Computed values

[DFT-r2SCAN] Hf4H7 [P-42m], no spin: shear modulus = 27 GPa, Young's modulus = 77 GPa